Calculated properties

At the r²SCAN+rVV10 level, anion-doped polar o-HfO₂ with 3.12% of the anion sites occupied by N and 1.56% of the O sites vacant as charge compensation (single-domain (111)-oriented film, +2% biaxial strain, Hf₃₂O₆₁N₂ supercell, axis 1 along the long axis, axis 3 along the polarization referenced to fluorite) (remark: not checked against measurements) shows an elastic tensor component C11 of 329 GPa, an elastic tensor component C22 of 390 GPa, an elastic tensor component C33 of 397 GPa, an elastic tensor component C23 of 120 GPa, an elastic tensor component C13 of 87 GPa and an elastic tensor component C12 of 116 GPa.
At the GGA-PBEsol level, Ti-substituted Pca2₁ HfO₂, 12.5% of cation sites ((001) layer strained biaxially by +2%, random alloy modelled by a single Hf₂₈Ti₄O₆₄ SQS, no domain walls, long axis as 1 and polarization direction as 3, fluorite taken as the nonpolar reference) (remark: not checked against measurements) shows an elastic tensor component C11 of 118 GPa, an elastic tensor component C22 of 331 GPa, an elastic tensor component C33 of 337 GPa, an elastic tensor component C23 of 91 GPa, an elastic tensor component C13 of 25 GPa and an elastic tensor component C12 of 15 GPa.
At the GGA-PBEsol level, wurtzite Al0.75Sc0.25N with Y on 2.08% of the cation sites (stress-free, one quasi-random Al35Sc12YN48 cell, single domain) (remark: not checked against measurements) shows an elastic tensor component C11 of 304 GPa, an elastic tensor component C12 of 144 GPa, an elastic tensor component C13 of 128 GPa, an elastic tensor component C33 of 221 GPa and an elastic tensor component C44 of 95 GPa.
According to GGA-PBEsol, the noncentrosymmetric orthorhombic Pca2₁ polymorph of Hf₀.₅Zr₀.₅O₂ ((001) layer strained biaxially by +2%, random alloy modelled by a single Hf₁₆Zr₁₆O₆₄ SQS, no domain walls, long axis as 1 and polarization direction as 3, fluorite taken as the nonpolar reference) (remark: not checked against measurements) has an elastic tensor component C11 of 265 GPa, an elastic tensor component C22 of 362 GPa, an elastic tensor component C33 of 343 GPa, an elastic tensor component C23 of 109 GPa, an elastic tensor component C13 of 76 GPa and an elastic tensor component C12 of 84 GPa.
At the r2SCAN meta-GGA level, wurtzite-type ZnO (stress-free, single domain) shows an elastic tensor component C11 of 210 GPa, an elastic tensor component C12 of 129 GPa, an elastic tensor component C13 of 113 GPa, an elastic tensor component C33 of 221 GPa and an elastic tensor component C44 of 38 GPa.
At the r2SCAN meta-GGA level, wurtzite Ga0.75Sc0.25N with La on 8.33% of the cation sites (stress-free, one quasi-random Ga32Sc12La4N48 cell, single domain) (remark: not checked against measurements) shows an elastic tensor component C11 of 249 GPa, an elastic tensor component C12 of 132 GPa, an elastic tensor component C13 of 109 GPa, an elastic tensor component C33 of 224 GPa and an elastic tensor component C44 of 66 GPa.
At the r²SCAN+rVV10 level, wurtzite GaN containing 8.33 at.% scandium relative to total cations ((0001) film, -1% biaxial strain, one Ga₄₄Sc₄N₄₈ SQS, single-domain) (remark: not checked against measurements) shows an elastic tensor component C11 of 354 GPa, an elastic tensor component C12 of 152 GPa, an elastic tensor component C13 of 113 GPa, an elastic tensor component C33 of 376 GPa and an elastic tensor component C44 of 87 GPa.
According to r2SCAN meta-GGA, wurtzite GaN ((0001) film at 0% biaxial strain, single domain) (remark: not checked against measurements) has an elastic tensor component C11 of 362 GPa, an elastic tensor component C12 of 132 GPa, an elastic tensor component C13 of 95 GPa, an elastic tensor component C33 of 399 GPa and an elastic tensor component C44 of 98 GPa.
At the GGA-PBEsol level, the polar Pca2₁ phase of HfO₂ with 3.12 cat.% Mg and compensating vacancies on 1.56% of O sites ((111) layer strained biaxially by +2%, random alloy modelled by a single Hf₃₁MgO₆₃ SQS, no domain walls, long axis as 1 and polarization direction as 3, fluorite taken as the nonpolar reference) (remark: not checked against measurements) shows an elastic tensor component C11 of 289 GPa, an elastic tensor component C22 of 365 GPa, an elastic tensor component C33 of 370 GPa, an elastic tensor component C23 of 112 GPa, an elastic tensor component C13 of 79 GPa and an elastic tensor component C12 of 103 GPa.
According to HSE06 hybrid DFT, wz-GaN:Ca,Si with 12.5% Ca and 12.5% Si as percentages of all cation sites (unstressed single-domain crystal, disorder represented by a single Ga₃₆Ca₆Si₆N₄₈ quasirandom cell) (remark: not checked against measurements) has an elastic tensor component C11 of 300 GPa, an elastic tensor component C12 of 125 GPa, an elastic tensor component C13 of 101 GPa, an elastic tensor component C33 of 320 GPa and an elastic tensor component C44 of 84 GPa.
According to r²SCAN+rVV10, wurtzite Al0.67Sc0.33N with Ti on 4.17% of the cation sites and C on 4.17% of the anion sites (stress-free, one quasi-random Al30Sc16Ti2C2N46 cell, single domain) (remark: not checked against measurements) has an elastic tensor component C11 of 309 GPa, an elastic tensor component C12 of 155 GPa, an elastic tensor component C13 of 134 GPa, an elastic tensor component C33 of 198 GPa and an elastic tensor component C44 of 106 GPa.
According to r2SCAN meta-GGA, wz-GaN:Ca,Ti with 12.5% Ca and 12.5% Ti as percentages of all cation sites (unstressed single-domain crystal, disorder represented by a single Ga₃₆Ca₆Ti₆N₄₈ quasirandom cell) (remark: not checked against measurements) has an elastic tensor component C11 of 277 GPa, an elastic tensor component C12 of 130 GPa, an elastic tensor component C13 of 105 GPa, an elastic tensor component C33 of 271 GPa and an elastic tensor component C44 of 75 GPa.